{"formula": "tetragonal strontium magnesium tungstate", "sg": "No. 124", "xc": "r2SCAN", "energy relative to the I4/m order [meV/atom]": 107.4}